Simulation summary

Zn and Zr co-doped wurtzite AlN (8.33% and 8.33% of cation sites, respectively), (0001) film, equibiaxial strain +1%, one SQS realization, cell contents Al40Zn4Zr4N48 / r2SCAN+rVV10 / Bader charge of Al (average): 2.50 e / Bader charge of Zn (average): 1.09 e / Bader charge of Zr (average): 2.30 e / Bader charge of N (average): -2.36 e
a-MoO3 surface (4.1 OH nm⁻²) representing the native oxide of molybdenum, reaction O-H* + MoOF4 → O-MoOF3* + HF, surface cell area 1.46 nm² / optB88-vdW//r2SCAN+rVV10 (remark: not checked against measurements; one patch of a glass that a learned potential made; other bonds change too; the product isn't quite the equation's) / ΔE_rxn (separated reactants → separated products): 0.11 eV
RhSi [Pnma], Ni-for-Si substitution / RPBE + defect scattering theory (remark: not checked against measurements; only the initial slope, as a whole at.% may add far less; it's magnetic in only some functionals) / Δρ0,avg/c in the dilute limit: 206 μΩ cm per at.%
an O vacancy in amorphous InGaZnO4 (cooled at 270 K/ps), 168-atom sample no. 5 / HSE (remark: a learned potential made the glass; not checked against measurements; the RPA puts such levels lower in energy; corrected for the glass's own relaxation) / Ec − E(+2/0), lowest-energy site for each charge state: 0.20 eV